Computed values

Calculations on ScHfCu2Al4 (Amm2) with r²SCAN yield an ε2 at 0.5 eV excluding the intraband (Drude) term of 47, an ε2 at 0.75 eV excluding the intraband (Drude) term of 37, an ε2 at 1 eV excluding the intraband (Drude) term of 33, an ε2 at 1.25 eV excluding the intraband (Drude) term of 28, an ε2 at 1.5 eV excluding the intraband (Drude) term of 28 and an ε2 at 2 eV excluding the intraband (Drude) term of 21.

With r²SCAN, we obtain for Sc2TiInN (P4/mmm, #123) an ε2 at 0.5 eV excluding the intraband (Drude) term of 24, an ε2 at 0.75 eV excluding the intraband (Drude) term of 18, an ε2 at 1 eV excluding the intraband (Drude) term of 15, an ε2 at 1.25 eV excluding the intraband (Drude) term of 15, an ε2 at 1.5 eV excluding the intraband (Drude) term of 14 and an ε2 at 2 eV excluding the intraband (Drude) term of 19.

With r²SCAN, we obtain for SrAu4Ga2Sn (R-3m, #166) an ε2 at 0.5 eV excluding the intraband (Drude) term of 37, an ε2 at 0.75 eV excluding the intraband (Drude) term of 28, an ε2 at 1 eV excluding the intraband (Drude) term of 36, an ε2 at 1.25 eV excluding the intraband (Drude) term of 48, an ε2 at 1.5 eV excluding the intraband (Drude) term of 44 and an ε2 at 2 eV excluding the intraband (Drude) term of 26.

Calculations on Zr3Sn (Pm-3m, #221) with r²SCAN yield an ε2 at 0.5 eV excluding the intraband (Drude) term of 70, an ε2 at 0.75 eV excluding the intraband (Drude) term of 55, an ε2 at 1 eV excluding the intraband (Drude) term of 40, an ε2 at 1.25 eV excluding the intraband (Drude) term of 36, an ε2 at 1.5 eV excluding the intraband (Drude) term of 32 and an ε2 at 2 eV excluding the intraband (Drude) term of 13.

Calculations on Zr2NbPt (P4/mmm, #123) with r²SCAN yield an ε2 at 0.5 eV excluding the intraband (Drude) term of 114, an ε2 at 0.75 eV excluding the intraband (Drude) term of 63, an ε2 at 1 eV excluding the intraband (Drude) term of 45, an ε2 at 1.25 eV excluding the intraband (Drude) term of 39, an ε2 at 1.5 eV excluding the intraband (Drude) term of 36 and an ε2 at 2 eV excluding the intraband (Drude) term of 25.

With r²SCAN, we obtain for Rh2Sb (Pnma, #62) an ε2 at 0.5 eV excluding the intraband (Drude) term of 45, an ε2 at 0.75 eV excluding the intraband (Drude) term of 38, an ε2 at 1 eV excluding the intraband (Drude) term of 42, an ε2 at 1.25 eV excluding the intraband (Drude) term of 42, an ε2 at 1.5 eV excluding the intraband (Drude) term of 30 and an ε2 at 2 eV excluding the intraband (Drude) term of 22.

Calculations on Ba3RhCu (P21/m) with r²SCAN yield an ε2 at 3 eV excluding the intraband (Drude) term of 8.8 and an ε2 at 5 eV excluding the intraband (Drude) term of 2.6.

Calculations on Ti2PtGa (P4/mmm, #123) with r²SCAN yield an ε2 at 0.5 eV excluding the intraband (Drude) term of 90, an ε2 at 0.75 eV excluding the intraband (Drude) term of 74, an ε2 at 1 eV excluding the intraband (Drude) term of 48, an ε2 at 1.25 eV excluding the intraband (Drude) term of 29, an ε2 at 1.5 eV excluding the intraband (Drude) term of 22 and an ε2 at 2 eV excluding the intraband (Drude) term of 19.

With r²SCAN+rVV10, we obtain for SnTeI6 (C2/m, #12) an ε2 at 0.5 eV excluding the intraband (Drude) term of 35, an ε2 at 0.75 eV excluding the intraband (Drude) term of 16, an ε2 at 1 eV excluding the intraband (Drude) term of 4.0, an ε2 at 1.25 eV excluding the intraband (Drude) term of 3.7, an ε2 at 1.5 eV excluding the intraband (Drude) term of 4.7 and an ε2 at 2 eV excluding the intraband (Drude) term of 5.4.

With r²SCAN, we obtain for LaPd2Ga3 (P6/mmm) an ε2 at 0.5 eV excluding the intraband (Drude) term of 26, an ε2 at 0.75 eV excluding the intraband (Drude) term of 13, an ε2 at 1 eV excluding the intraband (Drude) term of 13, an ε2 at 1.25 eV excluding the intraband (Drude) term of 19, an ε2 at 1.5 eV excluding the intraband (Drude) term of 22 and an ε2 at 2 eV excluding the intraband (Drude) term of 14.

With r²SCAN+rVV10, we obtain for TaNi2Sb2 (Pnma) an ε2 at 0.5 eV excluding the intraband (Drude) term of 28, an ε2 at 0.75 eV excluding the intraband (Drude) term of 22, an ε2 at 1 eV excluding the intraband (Drude) term of 14, an ε2 at 1.25 eV excluding the intraband (Drude) term of 17, an ε2 at 1.5 eV excluding the intraband (Drude) term of 17 and an ε2 at 2 eV excluding the intraband (Drude) term of 16.

Calculations on HfCoSi3 (Cmmm, #65) with r²SCAN yield an ε2 at 3 eV excluding the intraband (Drude) term of 16 and an ε2 at 5 eV excluding the intraband (Drude) term of 15.